Calculated properties

a-SiO2 (4.1 OH/nm²), N atom (in C8H20HfN2; bonded to 2 C and Hf; one of 2 alike) of the adsorbed product of the step O-H* + O-Hf(NEt2)3* → (O)2Hf(NEt2)2* + HNEt2 (earlier: Hf(NEt2)4 binds at O-H and loses NEt2 as HNEt2), surface coverage 0.69 nm⁻² by PBEsol ΔSCF on r²SCAN+rVV10 geometries (remark: its lab check passed, but had no case like this; one small patch, and a learned potential made the glass; the surface is metastable, as it has a lower form; the product may have lower forms) => N 1s core-level binding energy (CLBE, from the surface's pre-adsorption vacuum level, aligned to one measured peak) 402.86 eV